slab model of the tetragonal HfO2 (110) surface (P42/nmc, free-standing, 5 cation layers), indexed on a 3.6 × 3.6 × 5.2 Å cell, bare, held to its symmetry by HSE06 on r²SCAN+rVV10 geometries (remark: not checked against measurements; keeps its phase only while its symmetry is held) -> surface formation energy (mean of both faces) 1.9 J/m^2, ΔE_tot w.r.t. the bulk P21/c phase 787.6 meV per cation, absolute vacuum-level difference between the two surfaces 0.00 eV
unsupported (-101) nanosheet comprising 5 cationic layers of m-ZrO2 (P21/c), bare by r²SCAN+rVV10 (remark: not checked against measurements) -> surface formation energy (mean of both faces) 1.7 J/m^2, ΔE_tot w.r.t. the bulk P21/c phase 730.0 meV per cation, absolute vacuum-level difference between the two surfaces 0.00 eV
unsupported (111) nanosheet comprising 5 cationic layers of m-Hf0.5Zr0.5O2 (P21/c), Hf and Zr in alternate planes, with 4 H2O taken up on each face per 49 Å² cell by PBEsol on r²SCAN+rVV10 geometries (remark: the same calculation in r2SCAN+rVV10 missed its lab check) -> surface formation energy (mean of both faces, relative to the crystal and free H2O at 0 K) -0.2 J/m^2, integral adsorption energy per H2O, starting from the uncovered film (negative for exothermic uptake) -1.204 eV
Cu (Fm-3m), (9 9 -1) surface, unreconstructed, vicinal to (110) by LDA on rescaled PBEsol geometries (remark: not checked against measurements) -> surface formation energy 2.1 J/m^2